[r²SCAN] Nb8Co4SnSb3 in #8, -3.6% equibiaxial strain in (100): largest Sb–ligand distance in the first coordination shell = 2.965 angstrom, ε_zz (z normal to the (100) plane) = 4.544 %
[HSE06] Ga4AlAs3Sb2 in Imm2, +1.5% biaxial strain in the (100) plane: largest Sb–ligand distance in the first coordination shell = 2.642 angstrom, ε_zz (z normal to the (100) plane) = -0.827 %
[HSE06] K2Sb2SSe3 in #1, 2 GPa: largest Sb–ligand distance in the first coordination shell = 2.866 angstrom, ΔV/V = -10.69 %
[r²SCAN] GaB4As3PSb in #1, -2% equibiaxial strain in (100): largest Sb–ligand distance in the first coordination shell = 2.284 angstrom, ε_zz (z normal to the (100) plane) = 0.846 %
[r²SCAN] RhSb2 in P21/c, -1.2% uniaxial strain along [100]: largest Sb–ligand distance in the first coordination shell = 2.862 angstrom, strain averaged over the two transverse directions = 0.323 %
[r²SCAN] In5SnSb2AsTe in #1, +3% equibiaxial strain in (001): largest Sb–ligand distance in the first coordination shell = 2.913 angstrom, ε_zz (z normal to the (001) plane) = -2.604 %
[PBEsol] InAl5Sb6 in #6, -0.5% equibiaxial strain in (001): largest Sb–ligand distance in the first coordination shell = 2.802 angstrom, ε_zz (z normal to the (001) plane) = 0.280 %
[r²SCAN] Au6InSb in Pmm2, +1.5% uniaxial strain along [100]: largest Sb–ligand distance in the first coordination shell = 3.059 angstrom
[HSE06] chalcostibite CuSbS2, -2.4% [010] uniaxial strain: largest Sb–ligand distance in the first coordination shell = 2.552 angstrom, strain averaged over the two transverse directions = 0.633 %
[HSE06+D3] Sb2STe2 in #10, -2% [010] uniaxial strain: largest Sb–ligand distance in the first coordination shell = 3.196 angstrom, strain averaged over the two transverse directions = 0.576 %
[r²SCAN] BaSbAs in #11, +1% [001] uniaxial strain: largest Sb–ligand distance in the first coordination shell = 2.906 angstrom, strain averaged over the two transverse directions = -0.257 %
[HSE06] Hf3ZrNi4Ga2Sb2 in #5, -1.2% [001] uniaxial strain: largest Sb–ligand distance in the first coordination shell = 2.571 angstrom, strain averaged over the two transverse directions = 0.306 %
[r²SCAN] Pd2CoNiSb8 in P-1: largest Sb–ligand distance in the first coordination shell = 2.850 angstrom
[r²SCAN] In2GaAlSb4 in #38, -0.5% equibiaxial strain in (001): largest Sb–ligand distance in the first coordination shell = 2.813 angstrom, ε_zz (z normal to the (001) plane) = 0.493 %
[r²SCAN] Cu3Pd3In2SnSb in Pm, +1% biaxial strain in the (001) plane: largest Sb–ligand distance in the first coordination shell = 2.980 angstrom, ε_zz (z normal to the (001) plane) = -0.876 %
[HSE06] CuAgSbO3 in #7, 10 GPa: largest Sb–ligand distance in the first coordination shell = 2.057 angstrom, ΔV/V = -10.61 %
[HSE06] AgSbSe in #62, -0.8% [001] uniaxial strain: largest Sb–ligand distance in the first coordination shell = 2.886 angstrom
[r²SCAN+rVV10] Pb3Sb2O8 in #12, -3% equibiaxial strain in (001): largest Sb–ligand distance in the first coordination shell = 1.914 angstrom, ε_zz (z normal to the (001) plane) = 4.192 %
[r²SCAN] Ni3Sb4 in #12, 2.5 GPa: largest Sb–ligand distance in the first coordination shell = 2.895 angstrom, ΔV/V = -2.355 %
[r²SCAN] SbAl4PAs4 in #44, 4 GPa: largest Sb–ligand distance in the first coordination shell = 2.763 angstrom, ΔV/V = -5.270 %
[HSE06+D3] Bi3SbSeTe5 in #6, +1% equibiaxial strain in (001): largest Sb–ligand distance in the first coordination shell = 3.185 angstrom, ε_zz (z normal to the (001) plane) = -1.119 %
[HSE06] K4Cu2AsSb in #38, -2% [100] uniaxial strain: largest Sb–ligand distance in the first coordination shell = 2.528 angstrom
[r²SCAN] InAl2Sb3 in #44: largest Sb–ligand distance in the first coordination shell = 2.837 angstrom
[r²SCAN] In6N2P3Sb in Pm, +1% biaxial strain in the (010) plane: largest Sb–ligand distance in the first coordination shell = 2.790 angstrom, ε_zz (z normal to the (010) plane) = -0.876 %